DFT results

| Crystal | Space group | Method | Result |
|---|---|---|---|
| magnesium aluminum boride (MgAl2B28) | Cm, no. 8 | r2SCAN | elastic constant (C46) -31.5 GPa |
| rubidium copper silver arsenide (Rb4CuAgAs2) | C2/m, no. 12 | r2SCAN+rVV10 | elastic constant (C44) 6.6 GPa; elastic constant (C55) 20.9 GPa; elastic constant (C66) 3.3 GPa; elastic constant (C15) 0.5 GPa; elastic constant (C25) -0.2 GPa; elastic constant (C35) -1.7 GPa |